First-principles data

When a 2D form of MoReS2Se2 is calculated with LDA+SOC, the DOS within ~0.2 eV of E_F is 0.520 states/eV per atom.

When 1T-RhTe2 [P-3m1] is calculated with PBE+D3(BJ), the DOS within ~0.2 eV of E_F is 0.535 states/eV per atom.

We ran DFT (PBEsol) on TaTi2Al6 [C222] and found that its DOS within ~0.2 eV of E_F is 1.072 states/eV per atom.

When TmHg [Pm-3m] is calculated with r2SCAN meta-GGA, the DOS within ~0.2 eV of E_F is 3.942 states/eV per atom, the Fermi velocity averaged over the Fermi surface is 1.053 10⁵ m/s, the spin polarization near the Fermi level is -87.90 % and the highest spin moment of any atom is 1.444 Bohr magnetons.

When TiCu [R-3m] is calculated with DFT (PBE), the DOS within ~0.2 eV of E_F is 1.213 states/eV per atom and the Fermi velocity averaged over the Fermi surface is 3.189 10⁵ m/s.

We ran DFT (PBEsol) on Pd3NiGe2Si2 [Pm] (-1% biaxial strain in the (001) plane) and found that its DOS within ~0.2 eV of E_F is 0.279 states/eV per atom, its elastic strain energy is 2.141 meV per atom and its mean in-plane stress (negative in compression) is -2.257 GPa.

We ran GFN1-xTB (tight binding) on SbB3N4 [Pmm2] (on the lattice of AlB3N4) (remark: doubtful: it relaxed to a cell whose proportions differ from the given one's by over 8%) and found that its DOS within ~0.2 eV of E_F is 0.458 states/eV per atom.

We ran DFT (PBE) on WNbVSi6 [P2] (-2.4% uniaxial strain along [001]) and found that its DOS within ~0.2 eV of E_F is 0.398 states/eV per atom, its elastic strain energy is 9.088 meV per atom and its tension-positive uniaxial stress is -8.815 GPa.